Simulation summary

Crystal & Case & Method & Remark & Shortest distance from the molecule's N to the surface's Hf [Å] & Elongation of the molecule's most stretched Si-N bond on adsorption [%] & Net Bader charge of the adsorbed molecule [e] \\
\hline
amorphous HfO$_{2}$ surface with an OH density of 6.7 nm⁻² & (dimethylamino)trimethylsilane adsorbed, supercell area of 1.19 nm² & r²SCAN+rVV10 & one patch of a glass that a learned potential made & 2.73 & 4 & 0.02 \\